Computed values

We ran HSE06 + one-dimensional multiphonon theory on a chromium substitutional on gallium (Cr(Ga)) in gallium nitride (M_tot = 3 μ_B at q = 0, M_tot = 4 μ_B at q = -1) (remark: such values missed their lab check badly, and real capture can be far faster) and found that its electron capture cross section by direct multiphonon emission at room temperature for the defect in charge state 0 is 1.4e-17 cm², its electron capture cross section by direct multiphonon emission at 150 K for the defect in charge state 0 is 1.1e-17 cm², its electron capture cross section by direct multiphonon emission at 450 K for the defect in charge state 0 is 1.9e-17 cm², its nonradiative electron capture coefficient at room temperature, direct multiphonon emission, for a center initially in charge state 0 is 3.7e-10 cm³/s and its Ea of the electron capture cross section around 300 K, defect initially in charge state 0 is 0.02 eV.
We ran PBEsol ΔSCF on r2SCAN+rVV10 geometries on an N atom (in C8H25N4Zr; bonded to H, 2 C and Zr) of reacted Zr(NMe2)4 (turned into C8H25N4Zr (with H from the slab, on Ga and O)) on amorphous InGaZnO4 bearing 6.9 OH groups per square nanometer (at a coverage of 0.86/nm²) (remark: its lab check passed, but had no case like this; one small patch, and a learned potential made the glass; the surface is metastable, as it has a lower form; other products may be lower) and found that its N 1s core-level binding energy (CLBE, from the surface's pre-adsorption vacuum level, aligned to one measured peak) is 404.84 eV.
We ran LDA on PBEsol geometries on a random distribution of silicon vacancies in nickel disilicide (space group Fm-3m, no. 225) (concentration 9% on the silicon sublattice, 5.8 per 100 sites overall) and found that its electronic density of states at the Fermi energy, N(EF) is 0.24 states/(eV atom).
When bilayer α-In2Se3 with oppositely polarized layers (tetrahedral sides outward) sliding from AbBcA BaCcB into AbBcA CbAaC registry (biaxial strain of +4%, stacking sequence read from the bottom up, capital letters denote anions) is calculated with LDA (remark: not checked against measurements; rough, as the gap is nearly or fully closed), the γDW (shear, Frenkel-Kontorova) is 0.767 eV/nm, the FK-model line energy of a tensile stacking boundary is 1.359 eV/nm and the Frenkel–Kontorova soliton width for a tensile wall is 4.64 nm.
We ran LAK + Landauer transport on B segregated at the fcc Ir Σ5 (210)[001] symmetric tilt GB (interstitially segregated, 1.21 solute atoms per square nanometre) (remark: the same calculation in r2SCAN missed its lab check on pure metals' clean boundaries; may not be converged) and found that its solute contribution to the specific grain boundary resistance is -0.003 fΩ m², its specific resistance is 0.482 fΩ m², its mean electron reflectance is 49.3 % and its areal Landauer conductance is 1.024 ×10¹⁵ S/m².
When the Σ5 (210)[001] symmetric tilt grain boundary in C11b MoSi2 is calculated with PBEsol (remark: not checked against measurements), the work of separation is 3.67 J m-2.
When one nitrogen atom per cell adsorbed on CsCl-type NiAl(110) (surface unit cell of area 93 Å²) is calculated with LAK + Boltzmann transport (remark: the same calculation in r2SCAN missed its lab check on pure metals), the complement of the specularity parameter, 1 - p (0 for specular scattering) is 0.555, the dρ/d(1/t) per surface in the thick-film limit, averaged over transport directions is 7.72 μΩ cm nm, the resistivity increase due to surface scattering times film thickness, per surface, for thick films carrying current along [001] is 3.71 μΩ cm nm, the resistivity increase due to surface scattering times film thickness, per surface, for thick films carrying current along [1-10] is 11.77 μΩ cm nm, the defect cross-section for diffuse scattering is 30.6 Å² and the excess ρ·t over the clean surface for a normalized defect density of 1 nm⁻² is 4.25 μΩ cm nm.
When gaseous Ru(C2H4)⁺ (cation of: (ethylene)ruthenium) is calculated with ωB97M-V//ωB97X-D3(BJ), the lowest-energy spin multiplicity is 4.
We ran transition-state theory on r2SCAN+rVV10 on tetrakis(dimethylamido)molybdenum adsorbed on TiN(111) surface with a full O monolayer at bulk-continuation N sites, one in three O present as O-H (in-plane cell area 0.93 nm²) (remark: not checked against measurements; a lower, reacted state exists) and found that its Arrhenius activation energy of molecular desorption at 250 °C is 1.07 eV, its log10 A (s⁻¹), molecular desorption, 250 °C is 18.0, its log10[k_des,mol (s⁻¹)] at 150 °C is 5.2, its log10[k_des,mol (s⁻¹)] at 250 °C is 7.7, its log10[k_des,mol (s⁻¹)] at 350 °C is 9.3 and its log10[k_des,mol (s⁻¹)] at 450 °C is 10.5.
We ran rev-vdW-DF2 with HSE06 band edges on Mo on Ti's site in cubic SrTiO3 (space group Pm-3m) (with the pure elements as reservoirs) (remark: not checked against measurements) and found that its defect formation energy at mid-gap is 1.95 eV and its most stable charge state with the Fermi level at midgap is 2 e.
We ran HSE06 on a chromium substitutional on indium (Cr(In)) in bixbyite indium oxide (space group Ia-3, no. 206) (charge +1, spin 1, on the In site with 6 O at a mean 2.19 Å, about C2 symmetry, nucleus: O with 1 Cr at 1.91 Å and 3 In at 2.26 to 2.32 Å, 1.91 Å from the atom with the most spin, mean of 2 alike) and found that its smallest-magnitude principal value of the ¹⁷O hyperfine tensor is 1.26 MHz, its ¹⁷O HFC principal value Aii (second largest in magnitude) is -4.73 MHz, its ¹⁷O HFC principal value Aii (greatest in magnitude) is 13.0 MHz and its core-polarisation term of the isotropic ¹⁷O HFCC is -3.02 MHz.
When an ordered monolayer of the carboxylic acid C12H24O3 (R-COOH → RCOO* + H*, R = 11-hydroxyundecyl, H* on a surface anion) on pristine (001) facet of monoclinic-phase WO3 (surface density 1.84 molecules per nm², 1 in each cell) is calculated with rev-vdW-DF2 (remark: not checked against measurements; protons moved, so the layer isn't quite the equation's product), the monolayer formation energy per molecule from the uncoated substrate and the vapor (negative values favorable) is -2.09 eV and the monolayer formation energy per unit area from the uncoated surface and the gas (negative if favourable) is -3.9 eV/nm².
We ran r2SCAN + T-matrix and Boltzmann transport on an antimony substitutional on arsenic (Sb(As)) in indium arsenide (1 × 10²⁰ neutral defects per cubic centimeter) (remark: this method missed its lab check; the host's gap nearly or wholly closes in this functional) and found that its average phonon-defect scattering rate at 0.5 THz due to force-constant changes only is 0.0049 ns⁻¹, its average phonon-defect scattering rate at 1 THz due to force-constant changes only is 0.24 ns⁻¹, its average phonon-defect scattering rate at 1.5 THz due to force-constant changes only is 11 ns⁻¹ and its average phonon-defect scattering rate at 2 THz due to force-constant changes only is 6.7 ns⁻¹.
We ran r2SCAN-D4//PBE0-D3(BJ) on the gas-phase reaction Ta(OEt)5 + H2O → Ta(OH)(OEt)4 + EtOH (remark: not checked against measurements; the saddle lies below the separated products; the reactants first form a complex; the barrier from the reactants' complex may be much higher) and found that its HTS − ΣH(separated reactants) at 298 K, one step is -25.3 kJ/mol.
When a short-circuited W(110)/Hf0.5Zr0.5O2(001)/W(110) capacitor with a polar Pca2_1 film (8 cation planes thick, ordered alloy, bcc W strained to fit the film, abrupt single-domain model, polarization counted from cubic fluorite, with Ta in place of all the outermost cations and 1/2 O added for each outermost cation at its top interface, polarized away from the top interface, at the interface that the polarization points away from) is calculated with r2SCAN+rVV10 (remark: not checked against measurements; the film reconstructed here), the distance between the film's outermost cation plane and the first electrode plane is 2.78 Å, the vertical buckling in the electrode's terminating layer at the interface is 0.32 Å, the total Bader charge in the interface-side half of the electrode slab is 5.00 e/nm², the mean QTAIM charge of the outermost O atoms in the film is -1.21 e and the height of the film's outermost O atom relative to its last cation plane is 1.44 Å.
When an O atom (bonded to 1 In, 1 Ga and 1 Zn at 1.85 to 2.23 Å) in amorphous multicomponent oxide with In, Ga and Zn cations in a mole ratio of 2:1:1 (undefected host, quenched structure no. 5) is calculated with LAK on r2SCAN geometries (remark: such values missed their lab check; a learned potential made the glass), the C_Q(¹⁷O) is 3.24 MHz.
We ran rev-vdW-DF2//r2SCAN+rVV10 on the etch step *WCl3 + *Cl → WCl4(g) (the W is an adatom, and takes Cl from the terrace) on W(110) bearing 3.5 terrace Cl per nm² (1.13 nm² slab cell) (remark: not checked against measurements; the open-shell product is less sure) and found that its reaction energy including product desorption is 5.89 eV.
When a single Ag adatom on Mo(110) is calculated with transition-state theory on RPBE with r2SCAN+rVV10's prefactor (remark: the same calculation in r2SCAN+rVV10 missed its lab check on barriers), the per-path rate constant for hopping in the lowest-barrier direction at 25 °C is 3.2e+09 s⁻¹, the per-path rate constant for hopping in the lowest-barrier direction at 100 °C is 9.3e+09 s⁻¹ and the per-path rate constant for hopping in the lowest-barrier direction at 250 °C is 3.1e+10 s⁻¹.
When the gas-phase dissociative ionization e⁻ + ZrCl3(OiPr) → ZrCl3 + OiPr⁺ (rearranged) + 2 e⁻ is calculated with ωB97M-V//ωB97X-D3(BJ) (remark: not checked against measurements), the thermochemical threshold Eth(0 K) is 10.62 eV.
When vacancy-compensated Al-doped Pca2₁ Hf0.5Zr0.5O2, Al on 6.25% of cation sites and vacancies on 1.56% of O sites ((001) film, -1% epitaxial strain, one Hf15Zr15Al2O63 SQS supercell) is calculated with PBEsol (remark: not checked against measurements), the calculated Eg (counting any defect levels) is 3.64 eV.
We ran r2SCAN+rVV10 on the reaction Si-CH3 + HCl → Si-Cl + CH4 of one molecule with one Si-CH3 bond in amorphous carbon-doped silicon oxide (SiCOH) with a methyl/Si molar ratio of unity (represented by Si22C22O33H66) (transition-state geometry for breaking one typical 1.84 Å bond joining the target Si (neighbors: 3 O, 1 C) to the leaving C (neighbors: 3 H, 1 Si, angles to this bond 109°, 112° and 112°)) (remark: the glass is a bond-switching model) and found that its attacked-Si Bader charge is 3.16 e, its Bader effective charge of the departing C atom is -0.40 e, its Bader charge of the chlorine from the molecule is -0.70 e and its Bader charge on the transferred H atom is 0.05 e.
We ran r2SCAN+rVV10//rev-vdW-DF2 on RhCl on Rh(111) with 9.9 preadsorbed O atoms per nm² (slab cell with a surface area of 1.01 nm²) (remark: the same calculation in rev-vdW-DF2 missed its lab check on clean surfaces; the layer rearranges into a higher form than its reference, and a lower one may exist; the search may have missed a lower arrangement of the layer; the slab's lower magnetic state isn't used) and found that its formation energy referenced to solid Rh and gas-phase HCl and H2 is 0.87 eV and its coverage-induced change in adsorption energy from the clean surface (positive if weaker) is 0.76 eV.
We ran one-shot HSE06 on r2SCAN+rVV10 orbitals and geometries on a Pca2_1 ZrO2 (111) slab in vacuum (5 cation layers) (P ∥ c, 1 NH3(ads) per face, 46 Å² cell) (remark: not checked against measurements; includes the effect of the field from its faces' net charge) and found that its slab energy in excess of the bulk crystal and free NH3 at 0 K, divided by the total area of both surfaces is 0.846 J m-2, its relative energy (references: bulk monoclinic P21/c and free NH3, 0 K) is 304.1 meV per cation and its mean NH3 uptake energy per molecule, relative to the adsorbate-free film (negative if downhill) is -1.140 eV.
When a single gas-phase pair of neutral K and Br atoms (stationary Br atom bombarded by K at the stated lab energy, classical treatment, repulsive wall only, lowest state found) is calculated with scalar-relativistic r2SCAN (remark: not checked against measurements), the nuclear stopping cross section at 149 eV is 278 eV Å², the nuclear stopping cross section at 447 eV is 481 eV Å², the nuclear stopping cross section at 1489 eV is 766 eV Å² and the nuclear stopping cross section at 4468 eV is 1120 eV Å².
We ran r2SCAN with semicore states on an O atom (bonded to 2 In and 1 Ga at 1.83 to 2.14 Å) in amorphous multicomponent oxide with In, Ga and Zn cations in a mole ratio of 3:2:1 (undefected host, quenched structure no. 1) (remark: such values missed their lab check; a learned potential made the glass) and found that its C_Q(¹⁷O) is 4.86 MHz.
We ran r2SCAN+rVV10 on 1L-MoS2 after S → F exchange of 11.5 S per nm² (1.40 nm² slab cell) and found that its avg. Bader partial charge, added F on 3 Mo is -0.74 e and its average F–Mo bond length of added F bonded to 3 Mo is 2.247 Å.
When pivalic acid adsorbed on a-Si3N4 with an areal density of 4.3 per nm² for NH2 and 4.3 per nm² for NH (at a gas pressure of 10 Pa, in a 1.16 nm² simulation cell) is calculated with transition-state theory on rev-vdW-DF2//r2SCAN+rVV10 (remark: not checked against measurements; one patch of a glass that a learned potential made; the slab has a lower form), the common logarithm of the fraction of sites occupied by the intact molecule at equilibrium at 250 °C, disregarding reactions is -4.6.
We ran HSE06+rVV10 on r2SCAN+rVV10 geometries on V adatom on suspended graphene with a 5-7 tilt grain boundary (misorientation angle 21.8°) (remark: not checked against measurements; assumes that the spin changes freely) and found that its out-of-plane migration barrier through the layer from the landing site is 5.19 eV.
When the process SnBrI2(g) + e⁻ → SnI2⁺(g, rearranged) + Br(g) + 2e⁻ is calculated with PBE0-D3(BJ)//ωB97X-D3(BJ) (remark: not checked against measurements), the thermochemical threshold Eth(0 K) is 10.32 eV.
We ran HSE06 on r2SCAN geometries on an O atom (bonded to 2 Ga and 1 Zn; 3.19 Å from the defect) at interstitial H (charge -1; as a hydroxyl; nearest metals Ga at 2.3 Å, Zn at 2.4 Å, Ga at 2.5 Å, Ga at 2.6 Å and Ga at 2.7 Å) in amorphous Ga-Zn oxide (Ga:Zn = 5:1) (remark: such values missed their lab check; a learned potential made the glass; metals trap two of the electrons, and in HSE06 such forms are almost never as stable as charge +1; includes a lasting rearrangement of the glass) and found that its C_Q(¹⁷O) is 4.52 MHz.
We ran HSE06 on r2SCAN+rVV10 geometries on wurtzite Al0.75Sc0.25N doped with 16.7% Ga on the cation sites ((0001) film, equibiaxial strain -3%, one SQS realization (Al28Sc12Ga8N48), lowest unconstrained path found for polarization switching in 48 f.u.) and found that its calculated Eg (at the transition state) is 4.41 eV.
We ran r2SCAN on amorphous Ga2O3 with one added La atom (net charge +3, mean of the cells) (remark: a learned potential made the glass) and found that its Bader charge of La at the start of migration is 2.23 e, its total magnetization at the starting point of the migration path is 0 μB, its distance from La to its nearest atom at the start of migration is 2.30 Å and its E_strain of the glass (initial state of migration) is 3.83 eV.